Calculated properties

At the HSE06 + a hydrogenic model with r2SCAN's band mass level, the point defect Br_Te in rhombohedral dibismuth tritelluride (No. 166) (substitutional site 3a, coordination number 6 with Bi ligands, mean bond length at the site 3.27 Å) (remark: spin-orbit coupling matters here, and is left out; this method missed its lab check) shows a transition level above valence band (+1/0) of 0.86 eV and a transition level below conduction band (+1/0) of 0.00 eV.
At the DFT-HSE06 level, Mg on Hf's site in HfO2 (Pca21) (net spin 1 μB at charge +1 and 0 μB at charge 0, in a metastable form at charge 0) (remark: the same atoms are lower as another defect) shows a transition level above valence band (+1/0) of 0.90 eV and a transition level below conduction band (+1/0) of 5.19 eV.
At the DFT-HSE06 level, the (V_O + Zn_Al) complex in corundum (aluminium oxide) (most stable geometry for each charge state) (remark: not checked against measurements) shows a transition level above valence band (+1/0) of 3.79 eV, a pressure coefficient of the transition level's height above the valence band (+1/0) of -15 meV/GPa and a pressure coefficient of the transition level's depth below the conduction band (+1/0) of 66 meV/GPa.
According to r2SCAN with HSE06 band edges, K on Ba's site in tetragonal BaTiO3 (P4mm) (remark: the perfect host is probably unstable at 0 K; the host's gap is unsure; the carriers probably lie mostly on the host's atoms; this method missed its lab check) has a transition level above valence band (+1/-1) of 0.30 eV and a transition level below conduction band (+1/-1) of 3.00 eV.
According to DFT-r2SCAN, the (F_i + Y_Ca) complex in calcium difluoride (No. 225) (most stable geometry for each charge state) (remark: not checked against measurements) has a transition level above valence band (+1/0) of 0.41 eV, a pressure coefficient of the transition level's height above the valence band (+1/0) of -15 meV/GPa and a pressure coefficient of the transition level's depth below the conduction band (+1/0) of 82 meV/GPa.
According to DFT-HSE06, Pb on Cd's site in wurtzite CdSe (P63mc) (remark: spin-orbit coupling matters here, and is left out; a charge may not be stable) has a transition level above valence band (+2/+1) of 0.26 eV and a transition level below conduction band (+2/+1) of 1.33 eV.
According to G0W0 from r2SCAN + r2SCAN relaxation energies, the point defect Zn_Zr in hafnium zirconate (No. 4) (ordered alloy) (remark: the host's gap may be too narrow; the carriers probably lie mostly on the host's atoms; not converged with the cell's size; not checked against measurements) has a transition level above valence band (0/-2) of 1.24 eV.
According to DFT-HSE06, CO on S's site in free-standing monolayer 1T-HfS2 (remark: the same atoms are lower as another defect; such values missed their lab check) has a transition level above valence band (+2/0) of 1.14 eV, a transition level below conduction band (+2/0) of 1.04 eV and a transition level relative to the vacuum level (+2/0) of -5.92 eV.
At the DFT-HSE06 level, the (Mg_Si + C_N) complex in beta-trisilicon tetranitride (most stable geometry for each charge state) (remark: the pair may not be bound; its two charges lie on unlike sites or axes; not checked against measurements) shows a transition level above valence band (-1/-2) of 2.73 eV, a pressure coefficient of the transition level's height above the valence band (-1/-2) of 24 meV/GPa and a pressure coefficient of the transition level's depth below the conduction band (-1/-2) of -10 meV/GPa.
At the DFT-r2SCAN level, Sn on Ge's site next to a vacancy of Ge in diamond-cubic Ge (Fd-3m) (in its lowest form at each charge) shows a transition level above valence band (-1/-2) of 0.19 eV, a pressure coefficient of the transition level's height above the valence band (-1/-2) of 5 meV/GPa and a pressure coefficient of the transition level's depth below the conduction band (-1/-2) of 41 meV/GPa.
At the DD-RSH-CAM level, the point defect Ni_Al in GaAl3P4 (gallium aluminum phosphide) (No. 215) (ordered alloy) (remark: less sure for a partly filled d or f shell; this method missed its lab check) shows a transition level above valence band (0/-1) of 0.29 eV and a transition level below conduction band (0/-1) of 2.18 eV.
According to DFT-HSE06, the point defect Rh_Si in 3C-carborundum (spin magnetic moments of 1 and 2 μB in charge states 0 and -1, respectively) has a transition level above valence band (0/-1) of 2.17 eV and a transition level below conduction band (0/-1) of 0.05 eV.
According to DFT-r2SCAN, the (Si_Y + Hf_Y) complex in C-type yttrium(III) oxide (most stable geometry for each charge state) (remark: its two charges lie on unlike sites or axes; not checked against measurements) has a transition level above valence band (0/-1) of 4.26 eV, a pressure coefficient of the transition level's height above the valence band (0/-1) of 55 meV/GPa and a pressure coefficient of the transition level's depth below the conduction band (0/-1) of -28 meV/GPa.
According to DFT-HSE06, Ru on Ti's site in rutile TiO2 (P42/mnm) (net spin 3 μB at charge +1 and 2 μB at charge 0, in a metastable form at charge +1) (remark: depends on the cell's size) has a transition level above valence band (+1/0) of 1.58 eV and a transition level below conduction band (+1/0) of 1.84 eV.
At the DD-RSH-CAM level, vanadium at the C position in silicon carbodiimide nitride (No. 41) (remark: less sure for a partly filled d or f shell; this method missed its lab check) shows a transition level above valence band (+1/0) of 2.31 eV and a transition level below conduction band (+1/0) of 5.14 eV.
According to DFT-r2SCAN, the (V_O + C_O) complex in beta-gallia (3-fold Ga-coordinated O site (mean distance 1.91 Å) and 4-fold Ga-coordinated O site (mean distance 2.01 Å), total magnetic moment 0 μB for q = +2 and 1 μB for q = +1, metastable configuration for q = +2) (remark: one charge is never the lowest (negative U); this method missed its lab check) has a transition level above valence band (+2/+1) of 0.90 eV and a transition level below conduction band (+2/+1) of 2.12 eV.
At the DFT-HSE06 level, the (O_i + Ti_Zr) complex in monoclinic zirconium oxide (No. 14) (most stable geometry for each charge state) (remark: not checked against measurements) shows a transition level above valence band (+1/0) of 1.29 eV, a pressure coefficient of the transition level's height above the valence band (+1/0) of -1 meV/GPa and a pressure coefficient of the transition level's depth below the conduction band (+1/0) of -2 meV/GPa.
At the DFT-HSE06 level, Co_Mo with adjacent adsorbed H in monolayer 2H-MoS2 without substrate (remark: such values missed their lab check) shows a transition level above valence band (0/-1) of 1.51 eV, a transition level below conduction band (0/-1) of 0.71 eV, a transition level relative to the vacuum level (0/-1) of -4.86 eV, a transition level above valence band (-1/-2) of 2.45 eV, a transition level below conduction band (-1/-2) of -0.23 eV and a transition level relative to the vacuum level (-1/-2) of -3.93 eV.
At the r2SCAN+rVV10+SOC level, an adatom of Sb on free-standing monolayer 1T-ZrS2 (remark: such values missed their lab check) shows a transition level above valence band (0/-1) of 1.55 eV, a transition level below conduction band (0/-1) of -0.06 eV and a transition level relative to the vacuum level (0/-1) of -5.21 eV.
At the DFT-HSE06 level, the point defect Os_Sn in rutile tin(IV) oxide (No. 136) (spin magnetic moments of 1 and 0 μB in charge states +3 and +2, respectively) shows a transition level above valence band (+3/+2) of 0.11 eV and a transition level below conduction band (+3/+2) of 2.75 eV.
At the DD-PBE0 on r2SCAN geometries level, an extra Ag atom in organosilicate glass (SiCOH) with one methyl group to each Si (mean over cells' lowest sites) (remark: not checked against measurements; the glass is a bond-switching model) shows a transition level above valence band (+1/0) of 5.71 eV and a transition level above valence band (0/-1) of 6.88 eV.
At the DD-r2SCAN level, the point defect B_i in carbon (No. 227) (spin magnetic moments of 1 and 0 μB in charge states 0 and -1, respectively) (remark: the same atoms are lower as another defect; may be a broken-symmetry spin state; it has rearranged away from the named sites) shows a transition level above valence band (0/-1) of 3.06 eV and a transition level below conduction band (0/-1) of 2.53 eV.
According to PBEsol on r2SCAN geometries, an extra Ir atom in amorphous SiOCN with 11% H (mean over cells' lowest sites) (remark: not checked against measurements; the glass is a bond-switching model; charge or spin leaves the guest in some cells; inside a band) has a transition level above valence band (+3/+2) of -0.73 eV.
At the G0W0 from r2SCAN + r2SCAN relaxation energies level, the point defect Si_Se in MgZn3Se4 (magnesium zinc selenide) (No. 215) (ordered alloy) (remark: a charge may not be stable; the host's gap may be too narrow; not converged with the cell's size; not checked against measurements) shows a transition level above valence band (+2/+1) of 1.03 eV and a transition level above valence band (-1/-2) of 2.83 eV.